Calculated properties

orthorhombic Al2TaTi (Cmmm, no. 65), Hf atom occupying a Ta lattice site, 1 in 9 by PBEsol → substitution energy E_sub -0.14 eV
monoclinic ordered Al0.5In0.5N (Cm, no. 8), P atom occupying a N lattice site (site 3 of 4), 1 in 16 by PBEsol → substitution energy E_sub 2.10 eV
orthorhombic ordered Hf0.25Ti1.75N (Amm2, no. 38), P atom occupying a N lattice site (site 1 of 3), 1 in 8 by PET-OMat-S (machine-learned potential) → substitution energy E_sub 2.49 eV
beta-gallium monosulfide, Cd atom occupying a Ga lattice site, under -2.25% of biaxial strain in the (0001) plane, 1 in 16 by LDA (remark: doubtful: it includes the strain energy of another functional's geometry) → substitution energy E_sub 1.61 eV
CdI2-type magnesium dibromide, Te atom occupying a Br lattice site, under -0.5% of biaxial strain in the (0001) plane, 1 in 18 by r2SCAN+D4 (remark: doubtful: it includes the strain energy of another functional's geometry) → substitution energy E_sub 3.48 eV
tetragonal ordered CsI0.5Br0.5 (I4/mmm, no. 139), Se atom occupying a Br lattice site, under -0.8% of biaxial strain in the (001) plane, 1 in 8 by PET-OMat-S (machine-learned potential) → substitution energy E_sub 2.50 eV
beta-indium(II) selenide (P63/mmc, no. 194), I atom occupying a Se lattice site, 1 in 16 by LDA (remark: doubtful: it includes the strain energy of another functional's geometry) → substitution energy E_sub 0.31 eV
C40 chromium disilicide (P6222, no. 180), Re atom occupying a Cr lattice site, 1 in 9 by PBEsol → substitution energy E_sub 0.79 eV
GeSi4C (P3m1), Bi substituting for Ge, under -2% of biaxial strain in the (0001) plane (on the ordered crystal's own axes), 1 in 4 by PET-OMat-S (machine-learned potential) → substitution energy E_sub 2.24 eV
orthorhombic ordered SnS1.5Se0.5 (Imm2, no. 44), Cl atom occupying a Se lattice site, 1 in 4 by revPBE (remark: doubtful: it includes the strain energy of another functional's geometry) → substitution energy E_sub -0.49 eV
rhombohedral MoSSe (R3m, no. 160), P atom occupying a S lattice site, under -3% of biaxial strain in the (0001) plane (on the ordered crystal's own axes), 1 in 12 by PET-MAD-S 1.6+D3(BJ) (machine-learned potential) → substitution energy E_sub 1.36 eV
cubic ordered Hf0.5Zr0.5W2 (F-43m, no. 216), Mo atom occupying a Hf lattice site, 1 in 4 by PBE → substitution energy E_sub 1.65 eV
cubic Laves phase Cr2Nb, Ti atom occupying a Nb lattice site, 1 in 8 by PBE → substitution energy E_sub -0.36 eV
trigonal Al2W3TiC2 (P3m1, no. 156), Ta atom occupying a W lattice site (site 2 of 3), 1 in 12 by MACE-MPA-0 (machine-learned potential) → substitution energy E_sub -1.26 eV
CdZnSeTe (P1), Cu substituting for Zn (next to 1 Se and 3 Te), 1 in 6 by r2SCAN → substitution energy E_sub 1.29 eV
MgAl2O4 (R3m), N substituting for O (site 2 of 4), 1 in 16 by PBE → substitution energy E_sub 6.01 eV